Computed values

clean (0001) surface of ruthenium, surface Ru atom (bonded to 9 Ru, and to Ta of the adsorbate; 0.1 Å above the adsorbate-free surface's top heavy atom) beside reacted Ta(NMe2)5 (split into C8H24N4Ta (on Ru) and C2H6N (on Ru)), coverage 0.99 per nm² by r²SCAN ΔSCF on r²SCAN+rVV10 geometries (remark: its lab check passed, but had no case like this; other products may be lower) → core-level Ru 3d5/2 binding energy (from the Fermi level, calibrated to one measured line) 279.69 eV, core-level Ru 3d5/2 binding-energy shift (relative to the substrate's own line) -0.31 eV, initial-state part of the Ru 3d5/2 shift (relative to the substrate's own line) -0.35 eV, final-state (screening) part of the Ru 3d5/2 shift (relative to the substrate's own line) 0.04 eV